AlN3Zr4 in P63/mmc, no. 194 by MACE-MPA-0 (machine-learned potential) -> Hill-averaged shear modulus GH 95.76 GPa, isotropic Young's modulus in the Voigt–Reuss–Hill (VRH) scheme 242.8 GPa, elastic constant C11 298.4 GPa, elastic constant C12 106.2 GPa, elastic constant C13 125.7 GPa, elastic constant C33 258.6 GPa
BaCo3Mn4O12 in Im-3 by PBE+U -> V/N 11 Å^3/atom
TiTa in Pmmn by DFT-r2SCAN (remark: doubtful: it includes the strain energy of another functional's geometry) -> formation energy per atom 0.1 eV/atom
ordered Ta0.5Nb0.5Co2 in F-43m, no. 216, under uniaxial strain of -1% in the [001] direction by DFT-PBEsol -> V/N 12 Å^3/atom
Ag3Pt in Pm-3m, no. 221 by DFT-PBE -> mean nearest-neighbor separation 2.891 Å, cell length a 4.088 Å, average nearest-neighbor distance at the 12-coordinate Ag site 2.891 Å
Co2Fe3Ni in Cmmm, no. 65, +2% (001) biaxial strain by DFT-PBE -> net spin moment 2.1 μB/atom
AlInN4Sc2 in P2/m, no. 10, -1% (001) biaxial strain by DFT (LDA) -> frequency of the lowest Γ-point optical mode (negative values denote imaginary frequencies) 156.8 cm-1, orientationally averaged electronic relative permittivity εr,∞ 8.407, polarization-averaged long-wavelength refractive index 2.899
ordered InSe0.5S0.5 in R3m, no. 160, [1-100], [0001] shear strain component = +2.25% by SevenNet-l3i5+D3(BJ) (machine-learned potential) (remark: without LO-TO splitting) -> highest-frequency Γ mode without LO–TO splitting 263 cm-1